Computed values

Crystal, Space group, System, Method, Remark, Result
amorphous In-Ga-Zn oxide (In:Ga:Zn = 4:1:1), -, "O atom (bonded to 3 In and 1 Zn; 2.57 Å from the defect) at an O vacancy with one H 3.7 Å away (charge -1; as H on metal; the missing O was bonded to 4 In; the metals nearest to the vacant site are Ga at 1.7 Å, In at 1.7 Å, In at 1.8 Å, In at 3.2 Å and Zn at 3.6 Å)", DFT-r2SCAN, "not checked against measurements; a learned potential made the glass; it may ionize in a larger cell; metals trap two of the electrons, and in HSE06 such forms are almost never as stable as charge +1; without the cell's charged background, about 0.2 eV higher per unit of positive charge; with the core hole its sign may differ", initial-state O 1s binding-energy shift (relative to its element's mean in the defect-free film) 0.03 eV; initial-state O 1s binding-energy shift (relative to the same atom without the defect) -0.10 eV
a-In–Ga–Zn–O with cation ratio In:Ga:Zn = 3:2:1, -, "O atom (bonded to 2 In and 1 Ga; 3.30 Å from the defect) at interstitial H (charge -1; as H on metal; nearest metals Ga at 1.6 Å, Ga at 2.9 Å, In at 3.0 Å, Zn at 3.5 Å and Ga at 3.5 Å)", LAK on r2SCAN geometries, such values missed their lab check; a learned potential made the glass; usually not the lowest form at this charge, quadrupole coupling C_Q of ¹⁷O 5.45 MHz
Re grain-boundary diffusion in the Σ = 11 (113)[1-10] symmetric tilt GB of FCC Rh, -, -, DFT-r2SCAN, this method missed its lab check, activation energy including any defect formation (along [1-10]) 2.83 eV; activation energy including any defect formation (along [33-2]) 3.94 eV
wurtzite aluminum nitride, P63mc, "titanium at the aluminum position (TiAl), charge -1, spin 1, about C3v symmetry, nucleus: Ti with 4 N at 2.07 to 2.22 Å, part of the defect and with the most spin", r2SCAN on HSE06 geometries, not checked against measurements, quadrupole coupling eQVzz/h of ⁴⁷Ti 5.98 MHz
GaAlAs2 (P-4m2) with a substitutional Si concentration of 3.4×10²⁰/cm³ (3.12% of Ga lattice sites), -, "periodically doped ordered alloy, neutral impurities, r2SCAN cell parameters from before doping, excluding SOC", TASK on r2SCAN geometries, not checked against measurements, shift of the valence band edge on doping (aligned at the host's cores) -0.019 eV; spectral weight kept by the valence band edge 99 %; share of the valence band edge on Si 0.1 %; shift of the conduction band edge on doping (aligned at the host's cores) -0.071 eV; spectral weight kept by the conduction band edge 95 %; share of the conduction band edge on Si 4.3 %
a-Si3N4 with 4.3 NH2/nm² and 4.3 NH/nm², -, "etch step (*N)2(*NH)SiF + HF(g) + NH3(g) → (*N)(*NH)SiF2 + *NH + NH3(g) (HF breaking the Si-N back bond (to *N), with NH3 as the proton's relay), reacting Si: initial d(Si-F) = 1.61 Å, d(Si-N) = 1.70, 1.78, 1.82 Å, 1.78 Å bond broken, 1.16 nm² supercell", HSE06-D3(BJ)//r2SCAN+rVV10, "not checked against measurements; a better way to the gas may need less; its edge-sharing tetrahedra may be unusually reactive; one patch of a glass that a learned potential made; one site of one small amorphous model; other bonds change too; the surface is metastable, as it has a lower form", desorption energy of the gaseous product 0.25 eV
amorphous SiO2 with 4.1 OH per nm², -, "reaction O-H* + O-SnCl3* → (O)2SnCl2* + HCl (later ligand exchange; following O-H* + SnCl4 → O-SnCl3* + HCl; the grafted Sn is bonded to one O and one OH of the surface), 1.45 nm² cell", ωB97M-V//r2SCAN+rVV10 with a CCSD(T) cluster correction, r2SCAN+rVV10 missed its lab check on barriers; one patch of a glass that a learned potential made, "activation barrier 1.01 eV; reverse barrier (from the adsorbed products) 0.53 eV; overall barrier (largest rise from any state to a later one, desorption included) 1.01 eV"
"CH2CH2I on the (111) face of iridium precovered by N,N′-dimethylacetamidinate at 2.5 per nm²", -, "1.61 nm² cell, Me-amd: N,N'-dimethylacetamidinate", r2SCAN+rVV10//rev-vdW-DF2, the same calculation in rev-vdW-DF2 missed its lab check on clean surfaces; the clean surface's cell may differ in width, change in adsorption energy from the clean surface (positive if weaker) 0.55 eV
Cl substituting on the Cu site at the (211) twin interface in the θ phase CuAl2, -, "solute on the Cu site 4.0 Å away from the interface plane, boundary area of 0.74 nm² per solute atom", DFT-r2SCAN, not checked against measurements; may depend strongly on the coverage; the solute relaxes over 1 Å off that site, "segregation energy from its most stable form, off the lattice sites beside an empty Cu site, in bulk CuAl2 (negative if bound) 0.42 eV"
defect complex of C_O and H near the interface of amorphous Al2O3 on amorphous InGaZn4O7, -, 6.6 Å from interface 1 on the amorphous InGaZn4O7 side, HISS, one site in one model; a metastable level in HSE06; includes a wider rearrangement of the stack; the same calculation in HSE06 missed its lab check, transition level above valence band of amorphous InGaZn4O7 (+4/+3) 1.63 eV
gas-phase ion-pair formation e⁻ + MoF5(hmds) → MoF4(hmds)⁺ + F⁻ + e⁻, -, hmds: bis(trimethylsilyl)amido, r2SCAN-D4//ωB97X-D3(BJ), not checked against measurements, thermochemical threshold energy at 0 K 7.72 eV
reaction Ni(CO)4* → Ni(CO)3* + CO* on Al/Ni-terminated NiAl(110) precovered with 2.1 CH3CH(CH2)CH3 per nm², -, cell cross-section 0.94 nm^2, harmonic transition-state theory on rev-vdW-DF2, "this method missed its lab check on clean surfaces' barriers; an adsorbed state may be short-lived; no saddle, as the path falls straight to the products; may be too fast, as any rise to the separated fragments isn't counted", log10 of the forward rate constant in s⁻¹ (200 °C) 13.0; log10 of the forward rate constant in s⁻¹ (300 °C) 13.1; log10 of the forward rate constant in s⁻¹ (400 °C) 13.1